Calculated properties

- W$_2$Cr$_3$Mo (space group Amm2): revTPSS density of states within about 0.4 eV of the Fermi energy 0.703 states/eV per atom
- MgHg$_2$S$_3$ (space group Cc): PET-OMat-S (machine-learned potential) cell volume per atom 26 Å^3/atom
- MgCdZnSe2S (space group P1): SevenNet-l3i5 (machine-learned potential) formation enthalpy -0.9 eV atom⁻¹
- 1T-HfSe$_2$ (space group P$\bar{3}$m1), +0.8% uniaxial strain along [1-100]: DFT (LDA) cell volume per atom 23 Å^3/atom
- ordered Mg$_{0.5}$Cd$_{0.5}$Cu$_2$O$_3$ (space group Pmm2): DFT (LDA) cell volume per atom 10 Å^3/atom
- LaPdGeC (space group P4/nmm): MACE-MPA-0 (machine-learned potential) formation enthalpy -0.4 eV atom⁻¹
- SbN (space group C2/m): PET-OMat-S+D3(BJ) (machine-learned potential) cell volume per atom 30 Å^3/atom
- Zn$_2$Ga (space group P$\bar{3}$m1): r2SCAN-L cell volume per atom 16 Å^3/atom